At the HSE06 on r2SCAN geometries level, 4H-SiC (P63mc) at a substitutional V doping level of 7.6×10²⁰/cm³ (1.56% of Si lattice sites) (periodic array of neutral dopants, site beside 4 C (quasi-cubic), at the undoped r2SCAN lattice, site symmetry m, no spin-orbit coupling) (remark: not checked against measurements; another form is close in energy, and other methods may prefer it) shows a centroid of the second-lowest majority-spin V d band in the conduction band, measured from the valence band maximum of 4.04 eV, a bottom of the second-lowest majority-spin V d level in the conduction band above the valence band edge of 3.97 eV, a top of the second-lowest spin-majority V d sub-band lying in the conduction band relative to the valence band maximum of 4.15 eV, an occupation of the second-lowest majority-spin V d level in the CB of 0.0 % and a share on V of the second-lowest majority-spin V d level in the conduction band of 44 %.